Calculated properties

Calculations on Co(0001) with 25% of its top-layer atoms replaced by Ru with RPBE (remark: the added element's arrangement is assumed) yield a d-band center of surface-layer Co relative to the Fermi level of -1.37 eV and a d-band center of surface-layer Ru relative to the Fermi level of -1.28 eV.